When P-doped Σ3 (111)[1-10] symmetric tilt grain boundary of fcc Ir (solute concentration at the boundary of 1 atom/0.77 nm²) is calculated with r2SCAN (remark: this method missed its lab check), the E_seg,min (from a bulk Ir substitutional site, negative if bound) is -0.18 eV.